compound & symmetry & system & functional & mobility of electrons at 300 K by AMSET along the second-best axis [cm²/(V s)] & share of polar phonons in the pure crystal's scattering of electrons at 300 K [%] & rate at which polar phonons scatter electrons in the pure crystal at 300 K [per ps] & mobility with 10¹⁹ electrons per cm³ at 300 K by AMSET [cm²/(V s)] & conductivity with 10¹⁹ electrons per cm³ at 300 K by AMSET [S/cm] & peak power factor with electrons at 300 K by AMSET along the best axis [μW/(cm K²)] \\
\hline
Sr$_{2}$Sn & Pnma & temperature: 300, carriers: electrons, doping: 19 & r²SCAN & 63 & 99 & 47.1 & 255 & 408 & 25.4 \\